DFT results

formula  space group  case  functional  remark  result
Pd adatom on free-standing penta-PdSe₂ monolayer  -  -  dielectric-dependent range-separated hybrid r²SCAN  -  favoured charge state q for EF in the middle of the gap 0.00 e; stable charge state, max. 1 e; stable charge state, min. -1 e
amorphous Ta₂O₅ with 4.7 OH per 100 Å² of surface  -  bis(ethylcyclopentadienyl)ruthenium adsorbed, at a gas pressure of 10 Pa, in a 1.27 nm² simulation cell  transition-state theory on r²SCAN+rVV10  not checked against measurements; one patch of a glass that a learned potential made; the slab has a lower form  log10 of the equilibrium site occupancy (fraction of sites) by the intact molecule at 250 °C, neglecting reactions -1.2
amorphous In-Ga-Zn oxide (In:Ga:Zn = 1:1:2)  -  Zn atom (bonded to 5 O; 2.45 Å from the defect) at interstitial H (charge -1; as a hydroxyl; nearest metals Zn at 2.3 Å, Zn at 2.5 Å, Zn at 2.6 Å, In at 2.9 Å and Zn at 2.9 Å)  r2SCAN  such values missed their lab check; a learned potential made the glass; it may ionize in a larger cell; metals trap two of the electrons, and in HSE06 such forms are almost never as stable as charge +1; includes a lasting rearrangement of the glass  QCC C_Q for Zn-67 -11.8 MHz; asymmetry parameter η of the electric field gradient tensor 0.40
anatase-type TiO₂ with Ti-site co-doping by 1 Mg and 2 Ta per 16 formula units  -  most stable ordering identified (P4̄m2), optimized at zero stress, undistorted anatase axes labeled so that a ≤ b  PBEsol  the same calculation in r2SCAN+rVV10 missed its lab check  soft-mode wavenumber along a 100 1/cm; soft-mode wavenumber along b 100 1/cm; soft-mode frequency (E ∥ c) 313 1/cm; Δε_soft/ε_ion along a 0.14; relative weight of the soft mode in the phonon part of the permittivity (E ∥ b) 0.14; ratio of the soft-mode dielectric strength to the ionic permittivity along c 0.52
Σ = 3 (552)/(112)[11̄0] asymmetrical tilt boundary in CsCl-type NiAl  -  -  RPBE  not checked against measurements; a lower structure may exist; the cut leaves faces that lie above the crystal's plain ones  work of separation, W_sep 3.04 J/m²
neutral He atom interacting with a neutral Ne atom in vacuum  -  spin-polarized (unrestricted), lowest state found  scalar-relativistic r²SCAN  -  ⟨S**2⟩ at r = 1.2 Å 0.00; ⟨S**2⟩ at r = 1.3 Å 0.00; ⟨S**2⟩ at r = 1.4 Å 0.00; ⟨S**2⟩ at r = 1.5 Å 0.00; ⟨S**2⟩ at r = 1.6 Å 0.00; ⟨S**2⟩ at r = 1.8 Å 0.00
amorphous oxide with a metal composition of In:Ga:Zn = 4:1:1  -  O atom (neighbours Zn at 1.92 Å (which has 4 O), In at 2.16 Å (6 O), In at 2.17 Å (6 O), In at 2.24 Å (5 O)), defect-free, melt-quenched sample 4  HSE06 ΔSCF on r²SCAN geometries  not checked against measurements; a learned potential made the glass  O 1s core-level shift (CLS) from the mean O binding energy in the pristine film 0.06 eV
step in which adsorbed Ru(CH₃)F₄ and adsorbed H react to give adsorbed RuF₄ and adsorbed CH₄ on Ru(0001)  -  -  harmonic transition-state theory on optB88-vdW//rev-vdW-DF2  the same calculation in rev-vdW-DF2 missed its lab check on barriers  log10 of the site-normalized forward rate constant in s⁻¹ at unit coverages, 200 °C -0.7; log10 of the site-normalized forward rate constant in s⁻¹ at unit coverages, 300 °C 1.8; log10 of the site-normalized forward rate constant in s⁻¹ at unit coverages, 400 °C 3.6; log10 kb (s⁻¹ per site, unit coverages) at 300 °C -2.0
GaN (space group P63mc) doped with 2.7×10²¹ cm⁻³ Zn (6.25% of the Ga sublattice)  -  neutral dopants arranged periodically, fixed undoped r2SCAN cell, without spin-orbit interaction  r2SCAN  the same calculation in HSE06 missed its lab check  calculated shift in bandgap energy from the undoped to the doped crystal (host-like band edges) -0.144 eV
gaseous RuH(PhEt)I  -  PhEt: ethylbenzene  ωB97X-D3(BJ)  -  permanent electric dipole moment (μ) 6.36 D
cubic Ta (tantalum metal)  Im3̄m, cubic  free-standing 0.67 nm thick (111) film, at 300 K, for charge transport in the [12̄1] direction in a slab of 7 atomic planes  PBEsol on rescaled r²SCAN geometries  not checked against measurements; functionals differ widely on its moments  ballistic conductance per width G/W at -0.2 eV relative to the Fermi level 6.52 G₀/nm; ballistic conductance per width G/W at -0.1 eV relative to the Fermi level 6.71 G₀/nm; ballistic conductance per width G/W at +0.1 eV relative to the Fermi level 6.05 G₀/nm; ballistic conductance per width G/W at +0.2 eV relative to the Fermi level 4.85 G₀/nm
Zn-Zr co-doped wurtzite GaN with 8.33% Zn and 8.33% Zr on the cation sites  -  (0001) growth plane, -2% biaxial strain, disorder represented by a single quasi-random Ga₄₀Zn₄Zr₄N₄₈ supercell  r²SCAN+rVV10  not checked against measurements  open-circuit LA velocity along c, vL^D 7.84 km s⁻¹
Sn in place of one Ir atom 0.3 Å below the Al/Ir-terminated IrAl(110) surface  -  -  r²SCAN+rVV10 on rescaled rev-vdW-DF2 geometries  the same calculation in rev-vdW-DF2 missed its lab check on pure metals  substitutional defect formation energy with chemical potentials from solid α-Sn and solid Ir 0.83 eV; segregation energy E_seg with respect to the same type of site at a depth of 4.4 Å (negative if this site is favoured) -3.49 eV
gas-phase dissociative electron attachment e⁻ + IrCp(PF3) → IrCp⁻ + PF3  -  -  B2GP-PLYP-D3(BJ)//ωB97X-D3(BJ)  not checked against measurements; a ground state's spin is unsure  thermochemical threshold at 0 K 1.89 eV
Si vacancy near the pseudomorphic Si₀.₅Ge₀.₅/Si(001) interface  -  d_int = 4.9 Å in Si₀.₅Ge₀.₅ (interface #1), 1NN shell: 2 Ge, 2 Si  TASK  one site in one model; the same calculation in HSE06 missed its lab check  thermodynamic charge-state transition energy (0/-1) from the valence band top of Si₀.₅Ge₀.₅ 0.23 eV; thermodynamic charge-state transition energy (-1/-2) from the valence band top of Si₀.₅Ge₀.₅ 0.51 eV
Σ25 [112̄] symmetrical tilt boundary on the (534) plane in face-centred cubic copper  -  -  RPBE  not checked against measurements  work of separation, W_sep 1.81 J/m²
gaseous CCl2Br2  -  name: dibromodichloromethane  B2GP-PLYP-D3(BJ)//ωB97X-D3(BJ)  not checked against measurements; spin-contaminated  anion VDE 3.06 eV
polar o-phase (Pca21) Hf₀.₅Zr₀.₅O₂ (101) film with 3 layers of metal ions and vacuum on both sides  -  polar axis along c, alternating Hf and Zr planes, clean surfaces labeled by the as-cut polarization  LDA on r²SCAN+rVV10 geometries  not checked against measurements; the film left that phase as it relaxed, and what it became depends on the search  slab energy in excess of the bulk crystal divided by the total area of both surfaces 1.811 J/m²; ΔE vs. bulk monoclinic (P21/c) 1430.0 meV per cation; vacuum level difference between the polar faces (positive minus negative) 0.07 eV
third transition state in the aqueous cleavage of the Ge-Si bond of Ge(OSiH3)(SiH3)2-SiH3 (a cluster model of SiGe under its native oxide) by OH⁻  -  3 further explicit waters, etchant at 1 mol/L, associative path; at this point: H transfer  B3LYP-D4/C-PCM  -  d(Ge–Si) for the bond to the leaving group 4.060 Å; magnitude of the imaginary vibrational frequency 1130 1/cm
Mn(CO)₂ + Cl⁺ + 2e⁻ channel in the electron ionization of gas-phase MnCl(CO)₂  -  -  r²SCAN-D4//ωB97X-D3(BJ)  not checked against measurements  thermochemical threshold at 0 K 16.83 eV
monoclinic HfO2  P21/c  Co on Hf's site, charge 0, spin 5/2, about C1 symmetry, nucleus: Co with 6 O at 1.85 to 2.14 Å, part of the defect and with the most spin  DD-PBE0 on HSE06 geometries  transition-metal guests' couplings missed their lab check; a lower, rearranged state exists; the orbital term is left out, and may be large  A_iso(⁵⁹Co) -132 MHz; axial hyperfine interaction constant b for Co-59 (A∥ = a + 2b) 35.5 MHz
t-HfO₂ (space group P42/nmc) with 3.12% Ca on cation sites, 1.56% compensating V_O and 1.56% uncompensated V_O, each per O site  -  fully relaxed, single Hf₃₁CaO₆₂ SQS  r²SCAN+rVV10  not checked against measurements; the tetragonal cell is distorted, and is tetragonal only on average  min(apc, bpc, cpc) 5.063 Å; intermediate-length cell edge in the pseudocubic setting 5.072 Å; longest pseudocubic lattice constant 5.158 Å
decomposition of surface-bound CHCC to surface-bound CH and C2 on aluminum-terminated Al₃Ti(110)  -  -  RPBE//rev-vdW-DF2  -  barrier height from the adsorbed reactant to the transition state 1.75 eV
Si(111) covered by 1 ML H (one per top Si atom)  -  etch step (*Si)SiHF2 + HF(g) → *SiH + SiHF3(g) (HF breaking the last Si-Si back bond), surface area of 1.15 nm² per cell  RPBE//r²SCAN+rVV10  r2SCAN+rVV10 missed its lab check on barriers  activation barrier relative to the adsorbed state 1.52 eV; ETS relative to the separated reactants 1.47 eV; reverse reaction barrier with the products still adsorbed 2.81 eV
amorphous In-Ga-Zn oxide (In:Ga:Zn = 3:1:1)  -  In atom (bonded to 6 O; 2.58 Å from the defect) at interstitial H (charge -1; as a hydroxyl; nearest metals In at 2.6 Å, In at 2.6 Å, In at 3.2 Å, Ga at 3.3 Å and Zn at 3.7 Å)  HSE06 on r²SCAN geometries  such values missed their lab check, which had only other elements; a learned potential made the glass; metals trap two of the electrons, and in HSE06 such forms are almost never as stable as charge +1  ¹¹⁵In C_Q 320 MHz
Cl at the coincidence interface of Mo(110) with Ru(0001)  -  substituting on the most compressed Mo site, one solute atom per 1.05 nm², matched at 15:16 surface cells, rotated by 24.7°, Ru strained by 3% and 0.9%  r2SCAN  not checked against measurements; an idealized interface, with no sites tried inside the Ru  impurity segregation energy with respect to the substitutional position in bulk Mo (negative = attractive) -0.75 eV
amorphous Hf2Si2O5N2  -  reaction Si-N + H2O → Si-OH + H-N of one molecule with one Si-N bond, at one 1.69 Å bond picked as typical, with the attacked Si bonded to 3 O and 1 N, and the leaving N to 2 Si and 1 Hf at angles of 121° and 139° to the bond  PBE0-D3(BJ) on r²SCAN+rVV10 geometries  the same calculation in r2SCAN+rVV10 missed its lab check on reaction energies; a learned potential made the glass; other bonds change too; the search is unsure in glasses with a metal; the attacked bond doesn't fully break  reaction energy relative to the gas-phase molecule and the pristine glass (negative = exothermic) 0.36 eV
amorphous SiO₂ slab with an areal density of 4.1 OH per nm²  -  etch step (*O)2SiF(OH) + HF(g) + HF(g) → (*O)SiF2(OH) + *OH + HF(g) (HF breaking the Si-O back bond, with a second HF as the proton's relay), Si site, starting bonds (Å): F 1.59, O 1.59, O 1.61, O 1.63, cell 1.45 nm²  ωB97M-V//r²SCAN+rVV10 with a CCSD(T) cluster correction  r2SCAN+rVV10 missed its lab check on barriers; a better way to the gas may need less; one patch of a glass that a learned potential made; one site of one small amorphous model; the reference surface relaxed to a lower form; the surface is metastable, as it has a lower form  effective activation energy Ea,eff (largest uphill climb from any state to a later one, desorption included) 1.08 eV
a-InZnO (In:Zn = 2:1)  -  Zn atom (bonded to 4 O; 3.33 Å from the defect) at an O vacancy (charge 0; the missing O was bonded to 2 In and 2 Zn; nearest metals In at 1.7 Å, Zn at 2.2 Å, In at 2.4 Å, Zn at 2.6 Å and Zn at 3.3 Å)  HSE06 on r²SCAN geometries  such values missed their lab check; a learned potential made the glass  QCC C_Q for Zn-67 22.0 MHz
zinc-blende GaAs  F-43m  interstitial Pt  r²SCAN with HSE06 band edges  a lower state may be missing; spin-orbit coupling matters here, and is left out; less sure for a partly filled d or f shell  charge-state transition level (+/0) referenced to the VBM 0.20 eV; charge-state transition level (+/0) under the CBM 1.16 eV
clean C54-TiSi₂(001) slab  -  C atom (bonded to 2 H, C and S) of intact adsorbed EtSH, surface coverage 0.64 nm⁻²  PBEsol ΔSCF on r²SCAN+rVV10 geometries  not checked against measurements; the thin slab distorts; the surface is metastable, as it has a lower form  core-level C 1s binding-energy shift (relative to C bonded to 2 H, C and S in gaseous EtSH, after adding the adsorbate-free surface's work function) -2.05 eV
amorphous In-Ga-Zn oxide (In:Ga:Zn = 1:4:1)  -  O atom (bonded to 2 In and 2 Ga; to 1 In and 2 Ga without the defect; 2.44 Å from the defect) at interstitial H (charge -1; as H on metal; nearest metals Ga at 1.6 Å, Ga at 2.2 Å, Ga at 3.2 Å, Ga at 3.3 Å and In at 3.4 Å)  r2SCAN  such values missed their lab check; a learned potential made the glass; usually not the lowest form at this charge; includes a lasting rearrangement of the glass  ¹⁷O quadrupole coupling constant (C_Q) 3.19 MHz; asymmetry parameter η of the electric field gradient tensor 0.43